{"compound": "Ru(C2H5)Cp(CO)2 adsorbed on Ru(10-15) precovered with 8.9 NH per nm²", "system": "1.69 nm² cell", "method": "RPBE//rev-vdW-DF2", "remark": "the same calculation in rev-vdW-DF2 missed its lab check on clean surfaces", "binding energy to the surface (negative if bound) [eV]": 1.33}
{"compound": "SF4 adsorbed on hydroxylated α-quartz SiO2(0001) with 9.7 geminal OH groups per nm²", "system": "coverage 0.70 per nm², intact", "method": "rev-vdW-DF2//r²SCAN+rVV10", "remark": "the same calculation in r2SCAN+rVV10 missed its lab check", "ΔE_ads (negative means binding) [eV]": -0.27}
{"compound": "SiH4 adsorbed on bare α-Al2O3(1-102)", "system": "coverage 0.82 per nm², intact", "method": "HSE06-D3//r²SCAN+rVV10", "remark": "not checked against measurements", "ΔE_ads (negative means binding) [eV]": -1.03}
{"compound": "acetylacetone (enol) adsorbed on bare Si(100), with buckled dimers (p(2×2))", "system": "coverage 0.85 per nm², intact", "method": "CCSD(T)-corrected RPA+rSE//r²SCAN+rVV10", "remark": "this method missed its lab check; at best metastable, as a reacted form is lower in r2SCAN+rVV10", "ΔE_ads (negative means binding) [eV]": -2.86}
{"compound": "Ru(EtCp)2 adsorbed on hydroxylated monoclinic HfO2(-111), with 2.3 terminal OH and 2.3 bridging OH per nm²", "system": "coverage 0.76 per nm², intact", "method": "HSE06-D3//r²SCAN+rVV10", "remark": "not checked against measurements", "ΔE_ads (negative means binding) [eV]": -1.29}
{"compound": "HNEt2 adsorbed on bare anatase TiO2(101)", "system": "coverage 0.86 per nm², intact", "method": "r²SCAN+rVV10", "ΔE_ads (negative means binding) [eV]": -1.51}
{"compound": "CF4/β-Si3N4(0001) with 6.0 OH and 6.0 NH per nm²", "system": "coverage 0.67 per nm², intact", "method": "RPBE-D3//r²SCAN+rVV10", "remark": "not checked against measurements; the surface is metastable, as it has a lower form", "ΔE_ads (negative means binding) [eV]": -0.14}
{"compound": "Si2Cl6 adsorbed on Si-terminated C49-TiSi2(021) (axes a < c < b)", "method": "RPBE//rev-vdW-DF2", "remark": "the same calculation in rev-vdW-DF2 missed its lab check", "binding energy to the surface (negative if bound) [eV]": 0.40, "formation energy (gas-phase references: HCl, SiH4, H2) [eV]": -3.62}
{"compound": "tricarbonyl(2,3-dimethylbutadiene)ruthenium adsorbed on bare W(110)", "system": "coverage 0.88 per nm², intact", "method": "r²SCAN+rVV10 in VASP", "remark": "this method missed its lab check; at best metastable, as a reacted form is lower in r2SCAN+rVV10", "ΔE_ads (negative means binding) [eV]": -5.78}
{"compound": "Ni(CO)4 adsorbed on Al/Ni-terminated NiAl(110)", "method": "optB88-vdW//rev-vdW-DF2", "remark": "the same calculation in rev-vdW-DF2 missed its lab check", "binding energy to the surface (negative if bound) [eV]": -0.57, "reaction energy to form it from solid nickel and gaseous CH4, H2O and H2 [eV]": 7.20}
{"compound": "AsH3 adsorbed on the clean Mo(110) surface", "system": "coverage 0.89 per nm², intact", "method": "vdW-DF2", "remark": "the same calculation in r2SCAN+rVV10 missed its lab check; at best metastable, as a reacted form is lower in r2SCAN+rVV10", "ΔE_ads (negative means binding) [eV]": -0.64}